[r2SCAN] HfTiAs2 (hafnium titanium arsenide) (P63mc, #186): absorption cross section per particle volume (C_abs/V) for a small sphere immersed in water, 400 to 700 nm = 16 μm²/μm³, absorption cross section per particle volume (C_abs/V) for a small sphere immersed in water, 700 to 1350 nm = 5.7 μm²/μm³